First-principles data

formula; symmetry; system; theory; remark; result
O vacancy in amorphous In-Ga-Sn-Zn oxide (In:Ga:Sn:Zn = 2:1:1:2); -; averaged across sites; DD-PBE0; "a learned potential made the glass; not checked against measurements; only 11 of 24 sites gave a value; in r2SCAN it would probably ionise first at most sites; a larger cell would probably lower r2SCAN's barrier at most sites"; lowest single-hop migration barrier of the vacancy in charge state 0 2.00 eV
β-Si3N4(0001) functionalized with NH2 at 6.0/nm² and NH at 6.0/nm²; -; loss peak (mostly the antisymmetric N-H stretch of weakly hydrogen-bonded NH2 bonded to Si) in the infrared difference spectrum (after less before, reacting groups only, field normal to the surface, 20 cm-1 line width) of the step N-H* + RuCp2 → N-Ru(C5H5)* + CpH, A_cell = 1.5 nm²; r²SCAN+rVV10; "such values missed their lab check in r2SCAN+rVV10; the product may have lower forms"; harmonic vibrational wavenumber ν̃ 3607 1/cm
bilayer of α-In2Se3-type Ga2Te3 (fourfold side down) on α-In2Se3-type Ga2Te3 (fourfold side up) in AcBbA AbBcA stacking; -; stacking order: bottom → top, anions: uppercase; HSE06-D3(BJ) on r²SCAN+rVV10 geometries; "not checked against measurements; a layer's own planes slip at some shifts, so it may keep its form only by symmetry; sensitive to the layer spacing, which this method didn't relax"; energy referenced to the AcBbA BcCaB stacking sequence 157.42 meV per unit cell
HfO2(001) (monoclinic, fluorinated, bridging F: 7.6 nm⁻²); -; "surface Hf atom (bonded to 4 O and 2 F, and to O of the adsorbate; 1.0 Å below the adsorbate-free surface's top heavy atom) beside intact adsorbed HCOOH, areal coverage of 0.95 per square nanometer"; HSE06 ΔSCF on r²SCAN+rVV10 geometries; "its lab check passed, but had no case like this; one of several forms of this termination; the surface is metastable, as it has a lower form; its calibration, in a metal, may not carry over; less sure for a transition metal in a compound"; EB(Hf 4f7/2) (adsorbate-free surface E_vac = 0, calibrated to one experimental line) 22.95 eV
amorphous SiO2 surface model (OH coverage = 4.1 nm⁻²); -; "band of the O-H stretch of hydrogen-bonded OH bonded to Si (the 2nd highest in wavenumber of 3 such; one mode per cell) at the reacting site before the step O-H* + (O)2Hf(NEtMe)2* → (O)3Hf(NEtMe)* + HNEtMe (earlier: Hf(NEtMe)4 binds at O-H and loses NEtMe as HNEtMe, then the grafted group loses NEtMe as HNEtMe to another O-H), A_cell = 1.5 nm²"; PBEsol; "not checked against measurements; one small patch, and a learned potential made the glass; rough, from few k-points"; sum of the two in-plane components of the infrared intensity per cell 1100 km/mol
Ti(CH3CH(CH3)O)4(ads) → Ti(CH3CH(CH3)O)3(ads) + CH3CH(CH3)O(ads) on C54-TiSi2(111) (Si termination) precovered with 13.2 H atoms per nm²; -; lateral cell area: 1.82 nm²; r²SCAN+rVV10//rev-vdW-DF2; "the same calculation in rev-vdW-DF2 missed its lab check on clean surfaces' barriers; the layer has a lower arrangement that the search missed; the saddle has no imaginary mode on a rigid slab; the surface itself rearranges; the search may have missed a lower arrangement of the layer; may include a further rebuilding of the surface; it binds differently on the clean surface"; transition-state energy relative to that on the clean surface, both referenced to the gas phase 0.21 eV
H interstitial in amorphous In-Ga-O (In:Ga = 1:2); -; 180-atom supercell, sample 1, EF at the CBM, referenced to ½H2; DD-PBE0; "a learned potential made the glass; the activation energy is too high, to judge by measurements"; combined formation (lowest) and long-range migration energy, E_f + Eb, in the +1 charge state 0.95 eV
a-Si2N2O slab carrying 1.7 NH2, 3.4 OH and 3.4 NH per nm² of surface; -; etch step (*NH)2(*O)Si(OH) + H2O(g) + H2O(g) → (*NH)(*O)Si(OH)2 + *NH2 + H2O(g) (H2O breaking the Si-N back bond, with a second H2O as the proton's relay), Si site with initial bond lengths Si-O 1.62, 1.66 Å and Si-N 1.70, 1.73 Å, breaking the 1.73 Å bond, 1.18 nm² cell; rev-vdW-DF2//r²SCAN+rVV10; "not checked against measurements; one patch of a glass that a learned potential made; one site of one small amorphous model; the surface is metastable, as it has a lower form"; "total adsorption energy of the two co-adsorbed reactants (negative for exothermic adsorption) -1.39 eV; ΔE_rxn (separated reactants → separated products, best site found) -0.85 eV"
reaction Ru(C2H5)Cp(CO)2* → Ru(C2H5)(CO)2* + (Cp)* on Ru(0001) precovered with 5.0 C2H5 per nm²; -; lateral cell area: 1.59 nm²; harmonic transition-state theory on optB88-vdW//rev-vdW-DF2; "the same calculation in rev-vdW-DF2 missed its lab check on clean surfaces' barriers; the layer rearranges into a higher form than its reference, and a lower one may exist; the search may have missed a lower arrangement of the layer; only an estimate, as no saddle converged; may be too fast, as any rise to the separated fragments isn't counted"; "base-10 logarithm of the forward reaction rate constant in s⁻¹ at 200 °C -2.7; base-10 logarithm of the forward reaction rate constant in s⁻¹ at 300 °C 0.6; base-10 logarithm of the forward reaction rate constant in s⁻¹ at 400 °C 3.0; log10 of the reactive sticking probability at 300 °C, assuming no blocking by the layer -8.8"
AlN(10-10), with one NH2 on each top Al and one H on each top N; -; reaction NH2* + H2O2 → OOH* + NH3 (surface group's replacement), 0.93 nm² cell; HSE06-D3(BJ)//r²SCAN+rVV10; "not checked against measurements; other bonds change too"; "overall reaction energy ΔE (isolated reactants → isolated products) -0.70 eV; pre-desorption reaction energy E_rxn (vs. separated reactants) 0.03 eV"
indium gallium oxide (amorphous, 2 In per 1 Ga); -; "In atom (neighbours O at 2.06, 2.11, 2.17 and 2.24 Å; H at 1.88 Å; nearest metal Ga at 3.22 Å; 1.88 Å from the defect) at an O vacancy holding two H (charge 0; as two H on metals; the missing O was bonded to 4 In; nearest metals In at 2.2 Å, In at 2.2 Å, In at 2.3 Å, In at 2.4 Å and Ga at 3.7 Å)"; LAK on r²SCAN geometries; "such values missed their lab check, which had only other elements; a learned potential made the glass"; "¹¹⁵In NQCC (C_Q) 142 MHz; electric field gradient asymmetry parameter 0.55"
splitting of Si(CH3)(OH)2–OSiH3 (a cluster mimicking low-k organosilica) at the Si–O bond by HF under aqueous conditions; -; with 2 extra explicit water molecules and 1 M etchant, via an associative route; r²SCAN-D4/SMD//B3LYP-D4; this method missed its lab check; "ΔG of the reactant complex vs. separated reactants (25 °C) 13.1 kJ mol⁻¹; Gibbs energy change at 25 °C on going from the separated reactants to transition state 1 (Si-F formation accompanied by 2 H transfers) 56.8 kJ mol⁻¹; free energy of intermediate 1 (adduct) at 25 °C with respect to the separated reactants 54.8 kJ mol⁻¹; Gibbs energy ΔG at 25 °C of transition state 2 (2 hydrogen transfers) referenced to infinitely separated reactants 54.0 kJ mol⁻¹; G_rel of intermediate 2 (adduct, 25 °C, reference: reactants at infinite separation) 42.0 kJ mol⁻¹; free energy of the product complex with respect to the isolated reactants at 25 °C 5.0 kJ mol⁻¹"
TiTaN2; No. 141; Au diffusing by the vacancy mechanism, ordered alloy, substitutional on the N site, paired with a N vacancy; optB86b-vdW on r²SCAN geometries; the same calculation in r2SCAN missed its lab check; Q at fixed vacancy concentration 2.32 eV
reaction of Si(NH2)F2-NHSiH3 (cluster model of silicon nitride) with HO2⁻ in water that cleaves the Si-N bond of the cluster while leaving the O-O bond of HO2⁻ intact; -; with 3 extra explicit water molecules and 1 M etchant, via an associative route; ωB97M-V/C-PCM//B3LYP-D4; this method missed its lab check; "Gibbs energy ΔG at 25 °C of the third intermediate (an adduct) referenced to infinitely separated reactants -40.7 kJ mol⁻¹; free energy of the H-transfer transition state TS4 relative to the isolated reactants at 25 °C -20.7 kJ mol⁻¹; G_rel of the 4th intermediate (adduct, 25 °C, separated reactants as reference) -30.5 kJ mol⁻¹; relative free energy ΔG of the Si–N bond-breaking transition state TS5 at 25 °C (separated reactants taken as zero) -2.7 kJ mol⁻¹; free energy of the product complex with respect to the isolated reactants at 25 °C -52.4 kJ mol⁻¹"
the reaction H2* → 2 H* on Ru/Si-terminated CsCl-type RuSi(110) precovered with 6.2 P per nm²; -; 0.97 nm² cell; optB88-vdW//rev-vdW-DF2; "the same calculation in rev-vdW-DF2 missed its lab check on clean surfaces' barriers; it binds differently on the clean surface"; transition-state energy relative to that on the clean surface, both referenced to the gas phase 0.81 eV
Ni(CH2CHCH2)2 + CH3CH2OH → Ni(CH2CHCH2)(CH3CH2O) + CH3CHCH2 (gas-phase protonolysis); -; -; CCSD(T)//ωB97X-D3(BJ); "the same calculation in ωB97M-V missed its lab check on transition metals' reaction enthalpies; a large T1 diagnostic"; ΔH_rxn at 298 K 55.1 kJ mol⁻¹
indium gallium oxide (amorphous, 1 In per 5 Ga); -; "O atom (bonded to 3 Ga; 2.71 Å from the defect) at an O vacancy holding one H (charge +1; as H on metal; the missing O was bonded to 1 In and 2 Ga; nearest metals Ga at 1.6 Å, Ga at 2.0 Å, In at 2.5 Å, Ga at 3.3 Å and Ga at 3.6 Å)"; HSE06 on r²SCAN geometries; "such values missed their lab check; a learned potential made the glass"; ¹⁷O quadrupolar coupling constant C_Q 4.44 MHz
ZB GaAs; -; Fe_i, minimum-energy configuration at every charge state; r²SCAN; one charge would lose its carrier to a band; "(2+/1+) defect level above the top of the valence band -0.01 eV; pressure coefficient of ε(+2/+1) − EV -43 meV/GPa; pressure coefficient of the (+2/+1) transition level relative to the conduction band, as depth below the CBM 153 meV/GPa"
the reaction Rh(hfac)(CO)2* → Rh(hfac)(CO)* + CO* on Rh(211) precovered with 5.6 CH3 per nm²; -; 1.78 nm² cell, hfac: hexafluoroacetylacetonate; harmonic transition-state theory on rev-vdW-DF2; "this method missed its lab check on clean surfaces' barriers; may be too fast, as any rise to the separated fragments isn't counted"; "base-10 logarithm of the forward reaction rate constant in s⁻¹ at 200 °C 7.8; base-10 logarithm of the forward reaction rate constant in s⁻¹ at 300 °C 8.5; base-10 logarithm of the forward reaction rate constant in s⁻¹ at 400 °C 8.9; log10 of the reactive sticking probability at 300 °C, assuming no blocking by the layer 0.0"
Zn/Mo co-doped zinc-blende GaN (25% Zn and 8.33% Mo, as fractions of cation sites); -; fully relaxed, single Ga32Zn12Mo4N48 SQS; r²SCAN; "not checked against measurements; an electronic state is unsure; a structure has almost no gap, so the k-mesh may be too coarse"; energy above the wurtzite phase -33.7 meV per formula unit
Nb; No. 229; Va_Nb-O_i complex; r²SCAN; -; "Ω_rel (supercell size: 216 sites) -4.4 Å3; distance from the point-defect atom to the closest niobium atom 2.12 Å; d(O–vac) 1.59 Å; Bader charge on the O point-defect atom -1.34 e"
Si(110):H (1 H per topmost Si); -; ordered monolayer of the alkyne C8H6 (Si-H* + R-C≡CH → Si-CH=CHR*, R = phenyl), grafting density 3.19 molecules/nm², 2 per simulation cell; r²SCAN+rVV10 on rev-vdW-DF2 geometries; not checked against measurements; monolayer formation energy per molecule from the uncoated substrate and the vapor (negative values favorable) -2.50 eV
clean Ir(111); -; "C atom (in C4H10NSi; bonded to 2 H, N and C; one of 2 alike) of reacted SiH3(NEt2) (split into C4H10NSi (on Ir) and 3 × H (on Ir)), areal coverage of 0.98 per square nanometer"; PBEsol ΔSCF on r²SCAN+rVV10 geometries; "not checked against measurements; other products may be lower; the hole is probably overscreened in this small cell; a charge-transfer final state, so the main line may lie higher"; core-level C 1s binding-energy shift (relative to C bonded to 2 H, N and C in gaseous SiH3(NEt2), after adding the adsorbate-free surface's work function) -0.14 eV
clean Pt(111); -; ordered monolayer of the carboxylic acid C7H5F9O2 (R-COOH → RCOO* + ½ H2, R = 1H,1H,2H,2H-perfluorohexyl), grafting density 2.5 molecules/nm², 1 per simulation cell; rev-vdW-DF2; "this kind of calculation missed its lab check; such changes were mostly too negative"; overlayer-induced change in work function ΔW -0.17 eV